First-principles data

We ran r2SCAN on Ti₆Ge [P6̄m2] and found that its density is 5.16 g/cm³, its energy above competing phases is 52 meV/atom, its cohesive energy is 4.80 eV/atom and its states at Fermi level is 0.44 per eV per atom.
When MnBe3 [I4/mmm] is calculated with r2SCAN (remark: the magnetic order is undecided), the lead of parallel spins over the best other order is 0.0 meV per magnetic atom.